Computed values

* tetragonal yttrium bismuth telluride (Y5Bi4Te) (space group I4/m, #87): r2SCAN+rVV10 average Bader volume of Y 17.4 Å^3, average Bader volume of Bi 44.5 Å^3, average Bader volume of Te 42.3 Å^3
* orthorhombic ordered Ba0.5Sr0.5Sn (space group Amm2, #38): DFT-r2SCAN elastic tensor component C11 60.8 GPa, elastic tensor component C12 20.3 GPa, elastic tensor component C13 18.0 GPa, elastic tensor component C22 62.5 GPa, elastic tensor component C23 20.1 GPa, elastic tensor component C33 55.6 GPa
* rhombohedral ReBr3 (rhenium tribromide) (space group R-3m, #166): r2SCAN+rVV10 density-of-states mass of conduction electrons 14 m_e, effective density of states in the conduction band at 300 K 1.3e+21 cm⁻³, energy difference between the first and second conduction bands 0.00 eV, effective mass of a hole (m*_h) 13 m_e, density-of-states mass m_d* for holes 12 m_e, effective density of states for holes at T = 300 K 1.1e+21 cm⁻³
* Sr2Mg2Pd (space group C2/c): DFT-r2SCAN CIELAB lightness 84, CIELAB a* 0.00, CIE 1976 b* coordinate 10, chroma (C*_ab) 10
* tetragonal strontium cobalt gallium boride (SrCo2Ga2B) (space group P4/mmm, #123): DFT-r2SCAN net magnetic moment μ 0.00 μB/atom
* orthorhombic Y3RhIr2Zn2In (space group Amm2, #38): DFT-r2SCAN yttrium 4d occupation number per atom 2.1, centroid of the occupied Y 4d PDOS (E_F = 0) -2.71 eV, rhodium 4d occupation number per atom 8.7, centroid of the occupied Rh 4d PDOS (E_F = 0) -2.28 eV, iridium 5d occupation number per atom 8.3, centroid of the occupied Ir 5d PDOS (E_F = 0) -2.44 eV
* monoclinic barium strontium technetium nitride (Ba2SrTc2N6) (space group C2/m, #12): DFT-r2SCAN first-neighbor distance r(Tc–N) 1.75 Å, first-neighbor distance r(Sr–N) 2.55 Å, first-neighbor distance r(Ba–N) 2.86 Å
* cubic perovskite barium ruthenate (space group Pm-3m, #221): DFT-r2SCAN optical reflectivity R at 450 nm 24 %, optical reflectivity R at 550 nm 14 %, optical reflectivity R at 633 nm 9 %, optical reflectivity R at 650 nm 8 %
* orthorhombic W-Cu-Al compound WCuAl2 (space group Cmmm, #65): DFT-r2SCAN resistivity–mean free path product along the worst axis 11.8 ×10⁻¹⁶ Ω m²
* triclinic Fe6O7F5 (space group P1, #1): r2SCAN+U energy above the ground-state hull 68 meV atom⁻¹, density ρ 4.65 g cm⁻³
* triclinic C11H12ClO4P (space group P-1, #2): r2SCAN+rVV10 energy above the ground-state hull 237 meV atom⁻¹, cohesion energy 4.80 eV/atom, density ρ 1.61 g cm⁻³
* rhombohedral Ca-Y-Au compound Ca2Y2Au3 (space group R-3m, #166): DFT-r2SCAN optical reflectivity R at 450 nm 38 %, optical reflectivity R at 550 nm 63 %, optical reflectivity R at 633 nm 70 %, optical reflectivity R at 650 nm 71 %
* orthorhombic protactinium iron hydride (PaFeH5) (space group Immm, #71): DFT-HSE06 calculated band-gap energy 0.50 eV
* tetragonal Ba-Mg-Cd compound BaMg6Cd2 (space group P4/mmm, #123): DFT-r2SCAN electric field gradient V_zz at Ba 3.55 ×10²¹ V/m², quadrupole asymmetry parameter for barium 0.00, Ba quadrupolar coupling constant C_Q (absolute value) 20.2 MHz, Ba NQR frequency ν_NQR (highest line) 10.1 MHz, electric field gradient V_zz at Cd -2.18 ×10²¹ V/m², quadrupole asymmetry parameter for cadmium 0.00
* Y3MgAg4 (space group P4/mmm): DFT-r2SCAN unscreened Drude plasma energy 4.61 eV, position of the lowest plasmon resonance 11.32 eV, −ε_1/ε_2 at 633 nm 0.68, absorptance averaged over the solar spectrum in the opaque limit 36 %, fraction of daylight transmitted by a 10-nm-thick film 49 %, spectral extent of optical hyperbolicity 0.00 eV
* orthorhombic rhodium iridium oxide (RhIrO4) (space group Cmmm, #65): DFT-r2SCAN elastic tensor component C44 106 GPa, elastic tensor component C55 129 GPa, elastic tensor component C66 30.2 GPa
* hexagonal BaNb10SiO19 (space group P63, #173): DFT-r2SCAN barium 5p occupation number per atom 5.9, DOS-weighted average of E − E_VBM over occupied Ba 5p states -12.94 eV, niobium 4d occupation number per atom 3.1, DOS-weighted average of E − E_VBM over occupied Nb 4d states -3.67 eV, silicon 3p occupation number per atom 0.8, DOS-weighted average of E − E_VBM over occupied Si 3p states -7.57 eV
* triclinic barium niobium fluoride (BaNb2F12) (space group P1, #1): DFT-r2SCAN energy above the ground-state hull 26 meV atom⁻¹, cohesion energy 5.26 eV/atom, density ρ 3.70 g cm⁻³
* orthorhombic gold aluminum sulfide (AuAlS2) (space group Pccm, #49): r2SCAN+rVV10 band gap pressure coefficient -231 meV/GPa, calculated band gap volume deformation potential 4.82 eV, calculated volume deformation potential of the minimum direct band gap 3.04 eV, hydrostatic bulk modulus 20.8 GPa
* tetragonal Ca-Mg-Cu compound Ca5MgCu (space group P4/mmm, #123): DFT-r2SCAN ε_2^inter(3 eV) 2.4, ε_2^inter(5 eV) 3.9
* Y2Ru2Si2B (space group C2/m): DFT-r2SCAN average Bader volume of Y 15.2 Å^3, average Bader volume of Ru 21.1 Å^3, average Bader volume of Si 18.0 Å^3, average Bader volume of B 12.1 Å^3
* ScZrCSe (space group P-3m1): DFT-r2SCAN compression modulus 140 GPa
* RhSi3As2 (space group P1): DFT-r2SCAN elastic tensor component C44 68.9 GPa, elastic tensor component C55 97.8 GPa, elastic tensor component C66 96.5 GPa, elastic tensor component C14 4.8 GPa, elastic tensor component C15 4.6 GPa, elastic tensor component C16 -16.7 GPa
* orthorhombic yttrium copper sulfide (Y4CuS2) (space group Cmcm, #63): DFT-r2SCAN volume 23.7 Å3/atom